Calculated properties

Formula; Case; Theory; Remark; Mean length of the bonds involved in the stretch [Å]
a-SiO2 terminated by OH at an areal density of 4.1 nm⁻²; "band of the antisymmetric C-H stretch of CH2 bonded to C and N (the higher in wavenumber of 2 such; one mode per cell) at the reacting site before the step O-H* + (O)2Hf(NEtMe)2* → (O)3Hf(NEtMe)* + HNEtMe (earlier: Hf(NEtMe)4 binds at O-H and loses NEtMe as HNEtMe, then the grafted group loses NEtMe as HNEtMe to another O-H), lateral cell size 1.5 nm²"; GGA-PBEsol; one small patch, and a learned potential made the glass; 1.107